When the reaction OH* + FC6H4NH2 → C6H5FN* + H2O on non-crystalline SiO2 with 4.1 surface OH groups per square nanometer (in-plane cell area 1.45 nm², pressure of the gas 10 Pa) is calculated with transition-state theory on optB88-vdW//r2SCAN+rVV10 (remark: r2SCAN+rVV10 missed its lab check on sticking probabilities; one patch of a glass that a learned potential made; the slab has a lower form), the Arrhenius activation energy of the reaction from the adsorbed state at 250 °C is 1.60 eV, the log10 of the first-order rate constant for reaction of the adsorbed species, in s⁻¹, at 250 °C is -2.8, the log10 of the backward rate constant (s⁻¹) at 250 °C is 3.8 and the lg of the reactive collision probability at the surface at 250 °C is -9.1.
We ran transition-state theory on HSE06-D3(BJ)//r2SCAN+rVV10 on the reaction Mo(CO)5* + H2 → Mo(CO)5(H2) (which leaves the surface) on amorphous Si3N4 with 4.3 NH2 and 4.3 NH per nm², carrying the product of Mo(CO)6 → Mo(CO)5* + CO (in-plane cell area 1.16 nm², pressure of the gas 10 Pa) (remark: not checked against measurements; its edge-sharing tetrahedra may be unusually reactive; one patch of a glass that a learned potential made; the slab has a lower form) and found that its Arrhenius activation energy of the reaction from the adsorbed state at 250 °C is 1.02 eV, its log10 of the first-order rate constant for reaction of the adsorbed species, in s⁻¹, at 250 °C is 1.9, its log10 of the backward rate constant (s⁻¹) at 250 °C is 9.3, its E_a for desorption of the gaseous product (Arrhenius, 250 °C) is 0.67 eV, its lg(k_des/s⁻¹) for gaseous product desorption, T = 250 °C is 11.8 and its lg of the reactive collision probability at the surface at 250 °C is -10.7.
We ran transition-state theory on optB88-vdW//r2SCAN+rVV10 on the reaction HfCl4 → HfCl3* + Cl* at a full inhibitor layer of HCOOH (bound by HCOOH → CHO2* + ½ H2; 7.4 per nm²) on W (110), bare (in-plane cell area 1.48 nm², pressure of the gas 10 Pa) (remark: not checked against measurements; the inhibitors move aside, over an unknown barrier; with estimated vibrations) and found that its Arrhenius activation energy of the reaction from the adsorbed state at 250 °C is 1.26 eV, its log10 of the first-order rate constant for reaction of the adsorbed species, in s⁻¹, at 250 °C is 1.0, its log10 of the backward rate constant (s⁻¹) at 250 °C is 6.5 and its log10 of the forward turnover frequency in s⁻¹ at 250 °C, neglecting the reverse reaction is 0.8.
When the reaction O-H* + Ru(EtCp)2 → O-Ru(EtCp)* + EtCpH (Ru(EtCp)2 = bis(ethylcyclopentadienyl)ruthenium) at a full inhibitor layer of trimethoxy(propyl)silane (bound by Si(nPr)(OMe)3 + H* → SiC5H13O2* + CH4O; 2.5 per nm²) on non-crystalline HfO2 with 6.7 surface OH groups per square nanometer (in-plane cell area 1.19 nm², pressure of the gas 10 Pa) is calculated with transition-state theory on r2SCAN+rVV10 (remark: not checked against measurements; from a constrained structure, not a true saddle; one patch of a glass that a learned potential made; with estimated vibrations), the Arrhenius activation energy of the reaction from the adsorbed state at 250 °C is 4.62 eV, the base-10 logarithm of the Arrhenius A factor for reaction from the adsorbed precursor state in s⁻¹ at 250 °C is 12.5, the log10 of the first-order rate constant for reaction of the adsorbed species, in s⁻¹, at 250 °C is -32.0 and the lg of the reactive collision probability at the surface at 250 °C is -44.2.
We ran transition-state theory on optB88-vdW//r2SCAN+rVV10 on the reaction [CH3S]* + MoO2Cl2 → Cl* + [CH3S]MoO2Cl at a full inhibitor layer of methanethiol (bound by MeSH + OH* → CH3S* + H2O; 4.5 per nm²) on amorphous Al2O3 with 7.2 OH per nm² (1.11 nm² cell, gas at 10 Pa) (remark: not checked against measurements; an unconfirmed saddle; one patch of a glass that a learned potential made; the slab has a lower form; with estimated vibrations) and found that its Arrhenius activation energy of the reaction from the adsorbed state at 400 °C is 0.78 eV, its log10 of the first-order rate constant for reaction of the adsorbed species, in s⁻¹, at 400 °C is 7.4, its log10 of the backward rate constant (s⁻¹) at 400 °C is 8.0 and its lg of the reactive collision probability at the surface at 400 °C is -2.3.
We ran transition-state theory on rev-vdW-DF2//r2SCAN+rVV10 on the reaction AlMe3 → AlMe2* + Me* (AlMe3 = trimethylaluminium) at a full inhibitor layer of acetic acid (bound by AcOH → C2H3O2* + ½ H2; 7.6 per nm²), less one molecule per cell, on Ru (0001), bare (in-plane cell area 1.57 nm², pressure of the gas 10 Pa) (remark: not checked against measurements; from a constrained structure, not a true saddle; the top may be a constrained point on the way into the layer; with estimated vibrations) and found that its Arrhenius activation energy of the reaction from the adsorbed state at 250 °C is 0.45 eV, its log10 of the first-order rate constant for reaction of the adsorbed species, in s⁻¹, at 250 °C is 8.8, its log10 of the backward rate constant (s⁻¹) at 250 °C is 1.2 and its log10 of the forward turnover frequency in s⁻¹ at 250 °C, neglecting the reverse reaction is 0.2.